Calculations on the point defect Rh_Si (4-fold site) in benitoite-type BaO9Si4 (site fraction 1/8) with MS1 yield a total spin magnetic moment of the cell of 0.999 Bohr magnetons and a maximum spin magnetic moment on a single atom of 0.536 Bohr magnetons.
Calculations on the point defect V_Gd[0] in orthorhombic GdInO3 (supercell of 40 atoms) with PBEsol+SOC (remark: doubtful) yield a total spin magnetic moment of the cell of 47.78 Bohr magnetons, a maximum spin magnetic moment on a single atom of 6.743 Bohr magnetons and a magnitude of the largest atomic orbital magnetic moment of 0.013 Bohr magnetons.
Calculations on a neutral F interstitial in Li3TaSSe3 in R3m (32-atom cell) with GGA-PBEsol (remark: doubtful: the moment doesn't fit the electron count, so bands are partly filled on this k-mesh) yield a total spin magnetic moment of the cell of 0.750 Bohr magnetons and a maximum spin magnetic moment on a single atom of 0.153 Bohr magnetons.
With MN15-L, we obtain for the point defect N_O (site 5 of 6) in Cd3GaInO6 in R3m (x_N = 16.7%) a total spin magnetic moment of the cell of 1 Bohr magnetons.